Computed values

- Am1 B1 Ba1 Cu1 O5 (P4bm, #100): r2SCAN volume 13 Å³/atom
- Ag1 Mg1 Pt1 Sc1 (F$\bar{4}$3m, #216): r2SCAN volume 18 Å³/atom